First-principles data

Crystal & Symmetry & Functional & Energy of formation [eV per atom] & lab value \\
\hline
RuSe$_{2}$ & Pa$\bar{3}$, cubic & DFT-PBEsol & -0.49 & formation enthalpy -161.5 kJ/mol, or -0.5579 eV/atom (pyrite type, 298 K) \\